Calculated properties

Calculations on YNbSn (space group P4/nmm) with PBEsol (remark: without LO-TO splitting) yield a highest zone-center phonon frequency of 209 cm-1.

Calculations on Nb4PtRh11 (space group I4/mmm) with MS-B86bl (remark: doubtful: the average over energy may be far from the value at the Fermi level itself, and can even change the other way) yield a density of states within about 0.4 eV of the Fermi level of 0.537 states/eV per atom.

Calculations on $\mathrm{Ru_{Co}}$ (next to 6 Co, 1 Mg and 7 Ti) in MgTi$_3$Co$_4$ (space group R$\bar{3}$m) (1/16 substitution) with r²SCAN (remark: doubtful) yield a substitution energy of -0.6 eV.

Calculations on $\mathrm{B_{C}}$ (site 1 of 2) in beta-Nb$_2$C (space group P$\bar{3}$1m) (8.33% B-doped) with vdW-DF3-opt2 yield a density of states within about 0.4 eV of the Fermi level of 0.540 states/eV per atom.

Calculations on Ti$_4$MoIr$_3$ (space group I4/mmm) with r²SCAN+SOC yield a density of states within about 0.4 eV of the Fermi level of 0.561 states/eV per atom.

With HSE06, we obtain for a slab model of the (100) surface of YNi$_2$Sb$_2$ (~9 Å thick, indexed on the ordered crystal's axes, outermost Ni replaced by Cu) a calculated band gap of 0.0 eV.

Calculations on neutral $\mathrm{O_{i}}$ in Mg$_{14}$YSc (space group P4/mmm) (calculated in a cell of 64 atoms) with HSE06 yield a density of states within about 0.4 eV of the Fermi level of 0.420 states/eV per atom.

With rev-vdW-DF2, we obtain for a (001) film of GaBr2 (about 10 Å thick) a calculated band gap of 2.9 eV.

With rVV10, we obtain for an atomically thin sheet of CuV$_2$F$_{12}$ (space group P$\bar{1}$) (layer number N = 1) a formation energy of -2.6 eV/atom.

With r²SCAN, we obtain for a (001)-oriented ScTi$_3$ surface (space group Pmmn) (d$_{slab}$ = 20.9 Å) a surface energy of 1.7 J/m2.

With SCAN, we obtain for Mn$_2$Ru$_4$SbAs (space group P4/mmm) (remark: doubtful: it includes the strain energy of another functional's geometry) an energy of mixing from MnRu2Sb and MnRu2As in the Fm-3m structure of 10.46 meV/atom.

Calculations on neutral $\mathrm{V_{Nb}}$ in TiMo$_2$NbC$_4$ (space group P$\bar{1}$) (calculated in a cell of 32 atoms) with r²SCAN yield a density of states within about 0.4 eV of the Fermi level of 0.328 states/eV per atom.